Crystal	Symmetry	Case	Functional	Remark	Isotropic hyperfine coupling A_iso of the ⁷³Ge nucleus [MHz]	⁷³Ge dipolar hyperfine constant T (A∥ = a_iso + 2T) [MHz]
germanium (Ge)	-	Si_Ge–N_Ge center, at the measured lattice, charge 0, spin 1/2, about Cs symmetry, nucleus: Ge with 4 Ge at 2.44 to 2.45 Å, 2.44 Å from the atom with the most spin	PBEsol on HSE06 geometries	the isotropic part lacks core polarization	-4.11	-1.27
zinc-blende SiGe	F-43m	Cr on Si's site, an ordered alloy, charge -1, spin 3/2, about C3v symmetry, nucleus: Ge with 3 Si at 2.36 to 2.37 Å and 1 Cr at 2.45 Å, 2.45 Å from the atom with the most spin	HSE06 hybrid DFT	may be spin-contaminated; the isotropic part lacks core polarization	14.3	0.31